| Crystal | Symmetry | System | expt. | Method | net magnetization [μB per atom] |
|---|---|---|---|---|---|
| Mn2Fe3 | C2/m | - | - | LDA (VWN) | 1.6 |
| FeSi | #198 | in the RuSi lattice | unstrained FeSi (phase not stated): saturation moment per atom = 0.1 μB (5 K, disordered alloy, per Fe atom, magnetisation measurements) | DFT-PBEsol | 0.5 |
| VO | #166 | uniaxially strained by +0.5% along [0001] | - | PBE+U | 0.0 |
| Fe2Co3Ag3 | #99 | - | - | AM05 | 1.3 |
| MnNiF4 | #65 | +2% biaxial strain parallel to (001), zero out-of-plane strain | - | DFT-PBEsol | 0.5 |
| Ba2TiRuO6 | Fm-3m | +3% shear strain between [110] and [001] | - | DFT-PBE | 0.2 |
| FePd3 | P4/mmm | on the lattice of FeCo3 | unstrained FePd3 (Cu3Au type, Pm-3m): saturation moment per atom = 1.06 μB (300 K) | DFT-PBE | 0.8 |
| MnHg3 | #123 | - | - | RPBE | 0.0 |
| Mn2NiCuSb2 | R3m | - | - | DFT-PBEsol | 1.4 |
| TiNbCu3 | #107 | (001) biaxial strain, ε = +0.5% | - | DFT-PBEsol | 0.0 |
| Mn2FePtNi4 | #25 | - | - | DFT-PBEsol | 1.2 |
| VNbO4 | #7 | - | - | DFT-PBEsol | 0.3 |
| TiTaO4 | I-4m2 | -1% uniaxial strain along [100] | - | DFT-PBE | 0.1 |
| SrMnIn2 | #129 | - | - | DFT-PBE | 0.0 |
| AgCr3O2F6 | #14 | - | - | DFT (r2SCAN) | 0.2 |
| Re3Co3Pt2 | P-6m2 | +0.75% shear strain between [11-20] and [0001] | - | DFT-PBEsol | 0.3 |